{"compound": "In₂AsO₅", "space_group": "P1̄", "method": "DFT (LDA)", "hole mass (harmonic mean over directions) [m_e]": 1.655}
{"compound": "SnSb₂Se₂Te₂", "space_group": "R3m", "system": "freestanding sheet, thickness 1 layer", "method": "r2SCAN+rVV10", "hole mass (harmonic mean over directions) [m_e]": 0.296}
{"compound": "3R-GaSe", "system": "freestanding sheet, 2 ML", "method": "DFT (LDA)", "hole mass (harmonic mean over directions) [m_e]": 2.302}
{"compound": "RbAgB₂F₈", "space_group": "Amm2", "method": "optB88-vdW", "remark": "doubtful", "hole mass (harmonic mean over directions) [m_e]": 5.722}
{"compound": "Na4Ta3SbO12", "space_group": "P-1", "method": "DFT-PBE", "remark": "doubtful", "hole mass (harmonic mean over directions) [m_e]": 4.069}
{"compound": "Li₂AgNbS₄", "space_group": "P4̄2m", "method": "DFT-PBE", "remark": "doubtful", "hole mass (harmonic mean over directions) [m_e]": 1.538}
{"compound": "ScInAl6N8", "space_group": "Cm", "method": "WC", "hole mass (harmonic mean over directions) [m_e]": 2.101}
{"compound": "YAlO₃", "space_group": "R32", "method": "DFT-PBE", "remark": "doubtful", "hole mass (harmonic mean over directions) [m_e]": 1.721}
{"compound": "Cd₆Te₃SSe₂", "space_group": "Cm", "method": "PBE+D3(BJ)", "hole mass (harmonic mean over directions) [m_e]": 0.165, "energy of mixing from Cd3S2Se and Cd3Te2Se in the Cm structure [meV/atom]": 5.263}
{"compound": "Li₂GeWO₆", "space_group": "R3̄", "method": "DFT (LDA)", "hole mass (harmonic mean over directions) [m_e]": 2.169}
{"compound": "ordered WS₀.₅Se₁.₅", "space_group": "P2₁/m", "method": "GLLB-SC", "hole mass (harmonic mean over directions) [m_e]": 0.818}
{"compound": "Ba₂Sr₂HfZr₃O₁₂", "space_group": "P1̄", "method": "DFT-PBE", "remark": "doubtful", "hole mass (harmonic mean over directions) [m_e]": 2.103}